Calculated properties

crystal; symmetry; case; functional; remark; result
V2Ru3Ir3; No. 166; -; hybrid DFT (HSE06); -; calculated E_g 0.0 eV
MgAgCl3; No. 148; -; DFT (r2SCAN); doubtful; hole effective mass m_h* harmonically averaged over directions 2.428 m_e
SiP2O7; No. 176; -; DFT-LDA; -; average electron effective mass 0.54 m_e
Zr3GeO8; No. 121; +3.6% shear strain between [001] and [110]; DFT (r2SCAN); -; calculated E_g 4.6 eV
Ga3Al4P6As; No. 160; -; DFT (r2SCAN); -; average volume per atom 21 Å3/atom
TiWCo5Pt; No. 25; -; DFT (r2SCAN); -; average volume per atom 12 Å3/atom
W2CoAl3; No. 166; -; OFR2; -; electronic DOS in a window of about ±0.2 eV centered on the Fermi energy 0.302 states/eV per atom
alpha-O; -; -1% uniaxial strain along [010]; HISS; -; calculated E_g 5.5 eV